We ran r2SCAN, against HSE06's band edges on the point defect Co_Ga in hexagonal gallium(III) nitride and found that its defect's donor level, below the conduction-band bottom is 2.53 eV, its defect's acceptor level, above the valence-band top is 1.87 eV and its defect's deepest level, from the nearer band edge is 1.33 eV.

When the point defect C_Ga in β-gallium(III) oxide is calculated with a hydrogen-like model (on r2SCAN's band mass) (remark: a hydrogen-like estimate), the defect's donor level, below the conduction-band bottom is 0.03 eV and the defect's deepest level, from the nearer band edge is 0.03 eV.

When Co on Al's site in wurtzite AlN (P63mc) is calculated with r2SCAN, against HSE06's band edges, the defect's donor level, below the conduction-band bottom is 4.42 eV, the defect's acceptor level, above the valence-band top is 2.52 eV and the defect's deepest level, from the nearer band edge is 2.52 eV.